Computed values

Formula	Space group	Case	Theory	Remark	ΔBE(Sr 3d) vs. defect-free bulk [eV]	Initial-state Sr 3d binding-energy shift with respect to the pristine crystal [eV]	Final-state contribution to the Sr 3d core-level shift relative to the perfect crystal [eV]
tetragonal SrTiO3	I4/mcm	Hf on Ti's site, charge 0, atom: Sr with 12 O at 2.63 to 2.95 Å, 3.4 Å from the defect	r2SCAN ΔSCF	such values missed their lab check, which had only other elements	0.05	0.05	0.00